Computed values

Crystal	Symmetry	Method	Remark	Result
monoclinic Al6GaNAs6	Cm, No. 8	AM05	-	electron effective mass m* 0.11 m0
HgSO4	F-43m	DFT (PBE)	without LO-TO splitting	highest optical phonon frequency at Γ 1072 cm⁻¹